First-principles data

r2SCAN+SOC + Boltzmann transport with a constant mean free path gives Au2Al [Pnma, No. 62] (r2SCAN cell and atomic positions, with c > a > b) (remark: not checked against measurements) a transverse Lorentz-force magnetoresistance Δρ/ρ (mean over three axes, B × MFP = 100 T nm) of 4.5 %, a transverse Lorentz-force magnetoresistance Δρ/ρ (mean over three axes, B × MFP = 1000 T nm) of 88 %, an orbital LMR at B × MFP = 100 T nm (mean of three axes) of 1.6 % and an orbital LMR at B × MFP = 1000 T nm (mean of three axes) of 26 %.
r2SCAN+rVV10 predicts that a (001) superlattice of rock-salt SrO and BaO (1 and 1 cation planes in turn, stress-free, space group P4/mmm) (remark: not checked against measurements; its symmetry isn't settled) has a Ba-site ECoN of 6, a maximum displacement of barium atoms from their ideal sites of 0.00 angstrom and a maximum displacement of oxygen atoms from their ideal sites of 0.00 angstrom.
TASK on r2SCAN+rVV10 geometries gives a shorted parallel-plate capacitor made of (0001)-oriented WZ Al0.67Sc0.33N and (111)-oriented, titanium-terminated TiN electrodes (8 cation planes thick, ordered alloy with zigzag chains of the rarer cation, rock-salt TiN strained to fit the film, abrupt single-domain model, with 1 N added for each outermost cation at its top interface, polarized toward the top interface) (remark: not checked against measurements; the electrode is strained by up to 5.6%) a Φ_n(top interface) − Φ_n(stoichiometric top interface) of 0.34 eV.
HSE06 predicts that an undercoordinated Si atom with three C neighbours near the interface of 4H-SiC/SiO2 on the polar faces of the 4H-SiC (0.8 Å into the 4H-SiC from interface 1, the Si face, (0001), of 4H-SiC against SiO2, total charge -1, reaction: Si-H + H in a bond of the channel → bare Si + H2) (remark: one path at one site in one model; the bonds that change differ from those named; an end point may not be fully relaxed; more than one step, with one saddle converged; this method missed its lab check) has an energy of the transition state relative to the neutral dangling bond alone, H2 in the gas and an electron at the conduction edge of 4H-SiC of 1.08 eV.